Calculated properties

hafnium niobium nitride Hf2NbN2 [R3m]; PBE; theoretical density: 11.80 g/cc; mean nearest-neighbour (NN) spacing: 2.243 Å; unit-cell edge length a: 3.184 Å; cell length c: 22.99 Å; average of the 3 shortest interatomic distances from the Nb site: 2.219 Å